Simulation summary

* Bi2Sn3 (space group I4/mmm, tetragonal): r2SCAN+rVV10 calculated band-gap energy 0.00 eV